First-principles data

IrWO6 (P21/c), at 300 K by r2SCAN (remark: metallic, and in good metals electrons carry most of the heat; the lattice part leaves out scattering by electrons, so may be too high) -> κ_L along a in a single 100 nm grain 10 W/m-K, phonon thermal conductivity in the b direction inside one 100 nm grain 11 W/m-K, c-axis lattice thermal conductivity of a single 100 nm grain 12 W/m-K
MgZrO3 (R3c), conduction electrons by r2SCAN + SOC -> max. power factor/τ (T = 300 K) 35 ×10¹⁰ W/(m K² s), max. power factor/τ (T = 600 K) 58 ×10¹⁰ W/(m K² s), max. power factor/τ (T = 900 K) 66 ×10¹⁰ W/(m K² s)